DFT results

Crystal, Space group, Theory, Result, measured
CrSb2Ti4, No. 140, r2SCAN, magnetic moment on the titanium atom 0.20 Bohr magnetons; magnetic moment on the chromium atom -0.76 Bohr magnetons; magnetic moment on the antimony atom -0.03 Bohr magnetons, -
B2NbO6Yb, No. 148, r2SCAN, magnetic moment on the ytterbium atom -0.41 Bohr magnetons; magnetic moment on the niobium atom 0.73 Bohr magnetons, -
CuLiMnO4, No. 74, r²SCAN+U, magnetic moment on the copper atom -1.00 Bohr magnetons; magnetic moment on the manganese atom 2.65 Bohr magnetons, -
Br2CEu2N2, No. 12, r2SCAN, magnetic moment on the europium atom 6.79 Bohr magnetons, -
Fe10LaZr, No. 47, r2SCAN, magnetic moment on the lanthanum atom -0.31 Bohr magnetons; magnetic moment on the zirconium atom -0.66 Bohr magnetons, -
CsNiPaSe3, No. 11, r²SCAN+rVV10, magnetic moment on the nickel atom -0.31 Bohr magnetons; magnetic moment on the protactinium atom 0.31 Bohr magnetons, -
Br2Cu3F6Tc, No. 12, r2SCAN, magnetic moment on the technetium atom 1.71 Bohr magnetons, -
Cu2Pd6Pt, No. 136, r2SCAN, magnetic moment on the platinum atom 0.37 Bohr magnetons; magnetic moment on the copper atom 0.04 Bohr magnetons, -
Np2O10Y3, No. 12, r2SCAN, magnetic moment on the neptunium atom 1.49 Bohr magnetons, -
Cr4MgS8, No. 216, r2SCAN, magnetic moment on the chromium atom 2.61 Bohr magnetons, -
F6TiTl3, No. 71, r²SCAN+U, magnetic moment on the titanium atom 0.72 Bohr magnetons, -
IrMoV2, No. 123, r2SCAN, magnetic moment on the vanadium atom 0.56 Bohr magnetons; magnetic moment on the molybdenum atom -0.34 Bohr magnetons, -
manganese monosilicide (MnSi), No. 14, r2SCAN, magnetic moment on the manganese atom 2.07 Bohr magnetons; magnetic moment on the silicon atom -0.13 Bohr magnetons, "MnSi (B20, P213): ordered moment = 0.4 μB (for Mn, approximate, helical ordered state)"
Co5RhS8, No. 216, r2SCAN, magnetic moment on the rhodium atom -0.68 Bohr magnetons, -
O6PtPuRa2, No. 225, r²SCAN+U, magnetic moment on the plutonium atom 3.50 Bohr magnetons, -
FPRhSr, No. 129, r2SCAN, magnetic moment on the rhodium atom 0.29 Bohr magnetons, -
IrRuTi2, No. 225, r2SCAN, magnetic moment on the ruthenium atom 0.12 Bohr magnetons; magnetic moment on the iridium atom 0.06 Bohr magnetons, -
FeNiRhZn, No. 216, r2SCAN, magnetic moment on the iron atom 3.32 Bohr magnetons; magnetic moment on the nickel atom 0.79 Bohr magnetons; magnetic moment on the rhodium atom 0.67 Bohr magnetons, -
AgCeF6Mn, No. 163, r²SCAN+U, magnetic moment on the cerium atom 0.94 Bohr magnetons; magnetic moment on the manganese atom 4.27 Bohr magnetons, -
KLiO3Pu, No. 11, r²SCAN+U, magnetic moment on the plutonium atom 3.50 Bohr magnetons, -
FePd2Sc3, No. 123, r2SCAN, magnetic moment on the iron atom 2.29 Bohr magnetons; magnetic moment on the palladium atom 0.03 Bohr magnetons, -
FePd4, I4/m, r2SCAN, magnetic moment on the iron atom 3.56 Bohr magnetons; magnetic moment on the palladium atom 0.29 Bohr magnetons, -
Sc3Zn8Zr, No. 156, r2SCAN, magnetic moment on the zirconium atom 0.74 Bohr magnetons, -
AmCa2Na3O6, No. 12, r2SCAN, magnetic moment on the americium atom 4.02 Bohr magnetons, -
Ca2Ni15Zn2, No. 166, r2SCAN, magnetic moment on the calcium atom -0.05 Bohr magnetons, -
Ba3PuS9U2, No. 12, r²SCAN+rVV10, magnetic moment on the uranium atom 1.56 Bohr magnetons; magnetic moment on the plutonium atom 4.50 Bohr magnetons, -
H6MnRuSc, No. 216, r2SCAN, magnetic moment on the scandium atom -0.16 Bohr magnetons; magnetic moment on the manganese atom 3.97 Bohr magnetons, -
Ni2PtRh, No. 139, r2SCAN, magnetic moment on the nickel atom 0.98 Bohr magnetons; magnetic moment on the rhodium atom 0.88 Bohr magnetons; magnetic moment on the platinum atom 0.41 Bohr magnetons, -
Au2Mn3Pd3, No. 47, r2SCAN, magnetic moment on the gold atom 0.05 Bohr magnetons, -
CeF6NiTl, No. 163, r²SCAN+U, magnetic moment on the cerium atom 0.94 Bohr magnetons; magnetic moment on the nickel atom 1.75 Bohr magnetons, -
CrMn2Te6V, No. 146, r²SCAN+rVV10, magnetic moment on the chromium atom 3.27 Bohr magnetons; magnetic moment on the vanadium atom 2.25 Bohr magnetons, -
Al6Co5Cu, No. 65, r2SCAN, magnetic moment on the copper atom 0.04 Bohr magnetons, -